an NbOI2-type monolayer of NbOCl2, at -1% biaxial strain, relaxed from a polar start; r2SCAN+rVV10 (remark: not checked against measurements); shortest Nb-O distance (Nb with 6 neighbors) 1.84 Å; longest Nb-O distance (Nb with 6 neighbors) 1.99 Å; shortest Nb-Cl distance (Nb with 6 neighbors) 2.44 Å; longest Nb-Cl distance (Nb with 6 neighbors) 2.52 Å